Calculated properties

1. wurtzite AlN (P63mc), P on Al's site, charge +1, spin 1/2, about Cs symmetry, nucleus: Al with 4 N at 1.87 to 1.98 Å, 2.86 Å from the atom with the most spin, mean of 2 alike: PBEsol on HSE06 geometries (remark: this charge is never the stable one; the isotropic part lacks core polarization) isotropic ²⁷Al hyperfine coupling a -3.72 MHz, axial ²⁷Al hyperfine coupling b (A∥ = a + 2b) 2.79 MHz
2. sapphire (aluminum oxide), C_O–N_O pair, charge 0, spin 1/2, about C1 symmetry, nucleus: Al with 5 O at 1.85 to 2.06 Å, 2.38 Å from the atom with the most spin: PBEsol on HSE06 geometries (remark: the isotropic part lacks core polarization) isotropic ²⁷Al hyperfine coupling a 46.5 MHz, axial ²⁷Al hyperfine coupling b (A∥ = a + 2b) 7.09 MHz